DFT results

Task: estimate the optB88-vdW result for Ag2SrBaAsSb in Imm2, No. 44 (remark: doubtful: it includes the strain energy of another functional's geometry).
Answer: Ba2Ag2AsSb–Sr2Ag2AsSb mixing energy (P-6m2 endmembers as reference) 8.389 meV/atom